Simulation summary

[HISS] hexagonal Y3IrPd2Al3 [P-62m], (10-10) face, 18.1 Å thick film (remark: doubtful: it includes the strain energy of another functional's geometry): E_surf = 1.33 J/m2
[r2SCAN meta-GGA] alpha-Fe2O3 [R-3c], (11-20) face, 9.4 Å thick film: E_surf = 1.77 J/m2 [experimental value: Fe2O3 (R-3c): mean surface energy 1.357 J/m²]
[HSE06 hybrid DFT] InP [P42/mnm], (001) surface, 6.2 Å film: E_surf = 0.70 J/m2 [experimental value: InP (F-43m): surface energy 0.86 J/m² ((110) face, fracture surface energy)]
[SevenNet-l3i5 (machine-learned potential)] hexagonal MnGe [P6/mmm], (10-11) face, 10.8 Å thick film: E_surf = 1.62 J/m2